First-principles data

When a neutral Fe-site vacancy in LaFe$_2$AsN (Cmcm, No. 63) (Fe-rich growth conditions) is calculated with r²SCAN, the defect formation energy is 0.20 eV.
We ran r2SCAN with HSE06 band edges on S on the Cd site in ordered Cd$_{0.5}$Zn$_{0.5}$S (Pna2$_1$, No. 33) (optimal growth conditions for forming the defect) and found that its formation energy with the Fermi level at midgap is 2.13 eV.